{"compound": "SrNiSi₂", "space_group": "R3m, #160", "method": "DFT-PBEsol", "electronic density of states near the Fermi level (within about 0.4 eV) [states/eV per atom]": 0.377}
{"compound": "Hf₂TaSe₆", "space_group": "R3̄, #148", "system": "2D sheet, 1 layer", "method": "vdW-DF-C09", "remark": "doubtful", "electronic density of states near the Fermi level (within about 0.2 eV) [states/eV per atom]": 0.449}